Q: What does r2SCAN give for a (112)-oriented tetragonal PrMn$_2$GeSi surface [I4mm, No. 107]?
A: The surface energy is 1.32 J/m².